{"formula": "bare Cu2O(111)", "case": "etch step SF4(g) → F (on 1 Cu) + SF3 (on 1 O), with the surface's Cu-Cu, Cu-Cu, Cu-Cu, Cu-Cu and Cu-Cu formed, and Cu-Cu, Cu-Cu, Cu-Cu, Cu-Cu and Cu-Cu parted (SF4 breaking its S-F bond), 1.24 nm² cell", "xc": "r²SCAN+rVV10", "remark": "not checked against measurements; the reference surface relaxed to a lower form; the surface is metastable, as it has a lower form", "adsorption energy before reaction (negative if bound) [eV]": -0.92, "reaction energy (from the separated reactants to the product) [eV]": -0.99}